DFT results

Compound; Symmetry; System; Theory; Remark; Result
oxygen vacancy with 2 incorporated fluorine atoms near the interface of monoclinic HfO₂(001) on amorphous SiO₂; -; 0.5 Å inside the m-HfO₂ layer, measured from interface 2; HSE06 hybrid DFT; "one site in one model; includes a wider rearrangement of the stack; not checked against measurements"; "binding energy (positive if bound) relative to 2 separate atoms of interstitial F 4.7 Å into the amorphous SiO2 (Fermi level at the VBM of monoclinic HfO2) 7.20 eV; binding energy (positive if bound) relative to 2 separate atoms of interstitial F 4.7 Å into the amorphous SiO2 (Fermi level at mid-gap of monoclinic HfO2) 7.20 eV; binding energy (positive if bound) relative to 2 separate atoms of interstitial F 4.7 Å into the amorphous SiO2 (Fermi level at the CBM of monoclinic HfO2) 1.89 eV"
F ingress at the Si-terminated (021) face of ZrSi₂; -; axes c < a < b, the most weakly bound atom of an adsorbed layer of 4.9 F atoms/nm² (3 per cell), with the others left on the surface, from its most stable site up to 2.58 Å deep to that 2.58 to 5.16 Å deep; RPBE on rescaled rev-vdW-DF2 geometries; "not checked against measurements; metastable, as a structure with another adatom moved lies lower; the saddle leads to a state with another adatom moved; not the effective barrier, as the route passes a lower minimum that would trap the atom"; transition-state energy relative to the initial state, excluding zero-point energy 0.34 eV
(La, N) co-substituted perovskite BaTiO₃ (1 La on Ba sites and 1 N on O sites per 8 formula units); -; zero-stress geometry with Cm symmetry, lowest-energy atomic arrangement found, axes chosen so that a_pc ≤ b_pc ≤ c_pc; DFT-LDA; not checked against measurements; "lattice parameter a 3.932 Å; unit cell parameter b 3.932 Å; unit-cell edge length c 3.955 Å; volume per formula unit 61.13 Å³; average inter-octahedral bond angle at the shared anions 174.4 °; maximum deviation from 90° of the angles between lattice vectors 0.1 °"
the reaction Al(CH3)F2* → AlF2* + CH3* on Al-terminated Ni2Al3(10-11); -; -; r2SCAN+rVV10//rev-vdW-DF2; this method puts whole depositions too far uphill; energy of reaction with all species adsorbed separately 0.49 eV
the aqueous cleavage of the Si-O bond of Si(OH)2F-OSiH3 (a cluster model of SiO2) by H3PO4; -; 6 further explicit waters, etchant at 1 mol/L, associative path; ωB97M-V/C-PCM//B3LYP-D4; this method missed its lab check; "ΔG‡(25 °C, largest rise from reactants or any earlier minimum) 71.7 kJ/mol; log10 of the Eyring rate constant per bond (s⁻¹) at 25 °C and 1 M etchant 0.2"
the aqueous cleavage of the Sn-N bond of SnF3-NHSn(OH)3 (a cluster model of the oxidised surface of a nitride of Sn) by H2O2 (keeping its O-O bond); -; 3 further explicit waters, etchant at 1 mol/L, a path on which the metal first binds the new group; r2SCAN-D4/SMD//B3LYP-D4; "this method missed its lab check; includes the metal's uptake of water; the metal may hold too few waters; forms with a further bridge, which can be much lower, were left out"; Gibbs free energy of the product complex relative to the separated reactants at 25 °C -199.2 kJ/mol
A-La₂O₃; -; Si_{La}–Hᵢ complex, charge -2, atom: Si with 3 O at 1.71 to 1.81 Å and 1 La at 3.22 Å, part of the defect; HSE06 ΔSCF on r2SCAN geometries; "such values missed their lab check; the frozen core may make Si's shifts 10 to 20% too large"; Si 2p core-level shift with respect to Si_La in the +1 charge state -1.74 eV
hydroxylated α-Al₂O₃(0001) (15.3 bridging OH/nm²); -; "O atom (in a molecule with no bond to the surface; bonded to C and Hf; accepting an H bond from O) of intact adsorbed Hf(MeCp)2Me(OMe), adsorbed at a surface density of 0.73 × 10¹⁴ per cm²"; PBEsol ΔSCF on r2SCAN+rVV10 geometries; its lab check passed, but had no case like this; "O 1s binding energy (referenced to the vacuum level of the adsorbate-free surface, calibrated to one measured line) 535.72 eV; O 1s CLS relative to the substrate component 1.38 eV"
3C-SiC; F4̄3m, #216; Cu_{Si}, 3C polytype, charge +1, spin 1, about C3v symmetry, nucleus: Cu with 4 C at 2.00 to 2.03 Å, part of the defect and with the most spin; r2SCAN on HSE06 geometries; -; net unpaired spin inside the atomic Voronoi polyhedron 0.433 electrons
amorphous InGaZnO_x (In/Ga/Zn molar ratio 3/1/1); -; "O atom (bonded to 2 In and 1 Zn; 2.64 Å from the defect) at an O vacancy with one H 3.4 Å away (charge -1; as H on metal; the missing O was bonded to 2 In, 1 Ga and 1 Zn; the metals nearest to the vacant site are In at 1.9 Å, In at 1.9 Å, In at 2.5 Å, Zn at 2.5 Å and Ga at 3.3 Å)"; r2SCAN meta-GGA; "such values missed their lab check; a learned potential made the glass; metals trap two of the electrons, and in HSE06 such forms are almost never as stable as charge +1"; "C_Q (e²qQ/h) of ¹⁷O 4.53 MHz; EFG tensor asymmetry 0.49"
amorphous SiO2 with 4.1 F per nm²; -; "etch step (*O)2SiF2 + HF(g) + HF(g) → (*O)SiF3 + *OH + HF(g) (HF breaking the Si-O back bond, with a second HF as the proton's relay; once the site has reacted with 1 HF), at the Si that starts bonded to F at 1.56, F at 1.57, O at 1.60 and O at 1.60 Å, whose 1.60 Å bond breaks, 1.45 nm² cell"; HSE06-D3(BJ)//r2SCAN+rVV10; "not checked against measurements; one patch of a glass that a learned potential made; one site of one small amorphous model; the surface is metastable, as it has a lower form"; "energy change on co-adsorbing the two unreacted molecules (negative means bound) -0.74 eV; net energy change from isolated reactants to isolated products -0.60 eV; energy of the adsorbed products relative to the separated reactants -0.96 eV; E_des of the gaseous product 0.36 eV"
CoCp2 adsorbed on GaN(0001), with OH on three in four of the top Ga atoms and H2O on the rest; -; coverage 0.95 per nm², intact; r2SCAN+rVV10; "the gap nearly closes, so it's sensitive to the cell and method; the slab has an unscreened polarization field; the surface is metastable, as it has a lower form"; "adsorbate charge state from Bader charge analysis (net charge, electron gain negative) 0.16 e; shift in the local vacuum level above the surface upon adsorption -0.94 eV; absolute Hirshfeld spin moment of the adsorbate 0.83 Bohr magnetons"